First-principles data

K2AuCuSe2 (space group C2/m) by PET-OMAD-S+D3(BJ) (machine-learned potential) -> energy of formation -0.6 eV per atom
SnP4S7 (space group P-3m1) by rev-vdW-DF2 -> energy of formation -0.1 eV per atom